At the r2SCAN+rVV10 with HSE06 band edges level, I-42d CuGaTe2(110) on I-42d ZnSnAs2(110) (remark: not checked against measurements) shows a VBO (CuGaTe2 relative to ZnSnAs2) of 0.08 eV and a CBO (CuGaTe2 relative to ZnSnAs2) of 0.64 eV. According to r2SCAN+rVV10, ZrRh3(100) on Hf5Te4(110) has an interface separation energy of 2.75 J/m^2, a shortest interatomic distance across the interface of 2.44 Å and a Φ(ZrRh3) − Φ(Hf5Te4) of 1.33 eV. At the r2SCAN meta-GGA level, Lu5Si3 on AlN(0001) shows an interfacial energy γ of 1.63 J/m^2. At the r2SCAN with HSE06 band edges level, crystalline HfNbN2 in contact with amorphous ZrO2, with 7 interfacial O atoms per nm² (remark: a learned potential made the glass; doubtful) shows a Schottky barrier to the valence band of 3.317 eV. At the r2SCAN meta-GGA level, crystalline Ta3MoN4 in contact with amorphous Al2O3, with 4.5 interfacial O atoms per nm² (remark: a learned potential made the glass) shows a work function of the separated electrode of 6.058 eV. At the r2SCAN+rVV10 with HSE06 band edges level, CoSi(100)/LiI(100) (remark: this method failed a lab check: a barrier's change between two metals on one substrate) shows a Schottky barrier to the conduction band of 2.04 eV and a Schottky barrier to the valence band of 2.93 eV. According to r2SCAN+rVV10, IrO2(100) on RbLaSe2(10-14) has a shortest interatomic distance across the interface of 2.16 Å and an interface dipole potential step ΔV of 2.51 eV. At the HSE06+SOC level, Al0.875Ga0.125N/GaN on GaN(0001) shows a CBO (GaN relative to Al0.875Ga0.125N) of -1.102 eV, a calculated Eg(Al0.875Ga0.125N) of 4.799 eV and a calculated Eg(GaN) of 3.223 eV. According to r2SCAN+rVV10, NbAs(101) on ThSiO4(100) (remark: this method failed a lab check: work of separation) has an interface separation energy of 1.50 J/m^2. At the HSE06 hybrid DFT level, hydrogen interstitial at the NiSi(100)/Si(111) interface (1.3×10¹⁴ per cm²) (remark: the contact is strongly strained; an idealized interface; the same calculation in r2SCAN failed its lab check) shows a ΔE (interstitial in Si bulk minus main interface site) of 1.44 eV, a ΔE (main interface site → interfacial interstitial site) of 0.00 eV, an energy at the substitutional site in the second Si atomic layer relative to the main interface site of 0.04 eV and an E(interstitial in NiSi bulk) − E(main interface site) of 0.56 eV. At the r2SCAN meta-GGA level, a RhGa/β-Ga2O3(001) Schottky contact shows an interfacial energy γ of 1.35 J/m^2. At the r2SCAN+rVV10 level, trigonal SiO2(10-10) on Pd(111) (remark: this method missed its lab check) shows a film material's bulk static relative permittivity normal to the interface of 4.51 and an optical permittivity ε_opt of the film material (bulk crystal, along the film normal) of 2.43. According to r2SCAN+rVV10 with HSE06 band edges, KTaO3(110) deposited on LaCrO3(100) has a VBO (KTaO3 relative to LaCrO3) of -0.97 eV and a CBO (KTaO3 relative to LaCrO3) of -1.95 eV. At the r2SCAN+rVV10 with HSE06 band edges level, WSe2(0001) deposited on CuInO2(11-20) shows a VBO (WSe2 relative to CuInO2) of -0.04 eV and a CBO (WSe2 relative to CuInO2) of -0.31 eV. At the r2SCAN+rVV10 level, Pm-3m NiAl(110) on Fm-3m Mg2Sn(111) shows a shortest interatomic distance across the interface of 2.51 Å and an interface dipole potential step ΔV of 1.88 eV. At the r2SCAN+rVV10 level, Pt2Si(100) on CaTe(100) (remark: this method failed a lab check: work of separation) shows an interface separation energy of 1.12 J/m^2. According to r2SCAN+rVV10 with HSE06 band edges, the Ga(010)–1L ZrNCl interface (remark: this method failed a lab check: a barrier's change between two contacts, against spectra) has a Schottky barrier to the conduction band of 0.236 eV and a Schottky barrier to the valence band of 2.645 eV. According to HSE06+SOC, an AlAs1−xSbx (x = 0.25)/AlAs heterostructure on a (001) GaAs0.8125P0.1875 substrate has a CBO (AlAs relative to AlAs0.75Sb0.25) of 0.050 eV, a VBO (AlAs0.75Sb0.25 relative to AlAs) of 0.530 eV, a calculated Eg(AlAs0.75Sb0.25) of 1.330 eV and a calculated Eg(AlAs) of 1.910 eV. At the r2SCAN+rVV10 level, AgMg(110) in contact with Al-terminated Ti2AlC(0001) shows a work of interfacial separation per unit area of 2.00 J/m^2, an effective work of adhesion min(W_sep, 2γ_metal) of 2.00 J/m^2, a Young–Dupré contact angle of 33 degrees and an equilibrium interfacial distance d0 of 2.29 Å. At the r2SCAN meta-GGA level, a Nb3Ga2/BAs(001) Schottky contact shows an interfacial energy γ of 0.95 J/m^2. According to HSE06+SOC, Al0.5Ga0.5Sb/InAs on InAs(001) has a CBO (InAs relative to Al0.5Ga0.5Sb) of -1.287 eV, a VBO (Al0.5Ga0.5Sb relative to InAs) of 0.409 eV, a calculated Eg(Al0.5Ga0.5Sb) of 1.177 eV and a calculated Eg(InAs) of 0.300 eV. At the r2SCAN+rVV10 level, P21/c SrNb2O6(101) on P63mc BeO(10-10) shows an interface separation energy of 0.80 J/m^2, a shortest interatomic distance across the interface of 1.65 Å and an interface dipole potential step ΔV of -0.20 eV. At the r2SCAN+rVV10 level, W(110) in contact with TiSi(110) shows a work of interfacial separation per unit area of 4.15 J/m^2, an effective work of adhesion min(W_sep, 2γ_metal) of 4.15 J/m^2, a Young–Dupré contact angle of 86 degrees and an equilibrium interfacial distance d0 of 1.91 Å. At the r2SCAN+rVV10 level, Ta2Ni(101) on Cu2HgSiS4(010) shows a shortest interatomic distance across the interface of 2.20 Å and an interface dipole potential step ΔV of -0.82 eV. According to r2SCAN+rVV10 with HSE06 band edges, GaP(110) deposited on CuGaSe2(110) has a VBO (GaP relative to CuGaSe2) of -0.19 eV and a CBO (GaP relative to CuGaSe2) of 0.65 eV. According to r2SCAN+rVV10 with HSE06 band edges, Tl(0001) on LiTaO3(10−10) (lithium niobate structure) has a Schottky barrier to the conduction band of 1.14 eV. At the r2SCAN+rVV10 level, NaTmS2(0001) on TbPO4(100) shows an interface separation energy of 0.36 J/m^2, a shortest interatomic distance across the interface of 2.32 Å and an interface dipole potential step ΔV of -0.63 eV. At the r2SCAN+rVV10 with HSE06 band edges level, Fm-3m GeTe(100) on Fd-3m CoCr2O4(100) shows a VBO (GeTe relative to CoCr2O4) of 2.04 eV and a CBO (GeTe relative to CoCr2O4) of -1.53 eV. At the r2SCAN+rVV10 level, NiS(02-21) on BaSrTi2O6(110) [perovskite (100)] (remark: this method failed a lab check: work of separation) shows an interface separation energy of 0.73 J/m^2. At the r2SCAN+rVV10 with HSE06 band edges level, SiH/SnSe2 bilayer (remark: unreliable, as it has next to no gap) shows a CBO (SiH relative to SnSe2) of 2.342 eV. At the r2SCAN+rVV10 level, LaPb3(100) on YZn(100) shows an interface separation energy of 2.46 J/m^2, a shortest interatomic distance across the interface of 3.25 Å and a Φ(LaPb3) − Φ(YZn) of 0.96 eV. According to r2SCAN+rVV10, AgGaTe2(101) on BaTe2(100) has an interface separation energy of 0.51 J/m^2, a shortest interatomic distance across the interface of 2.74 Å and an interface dipole potential step ΔV of 0.42 eV.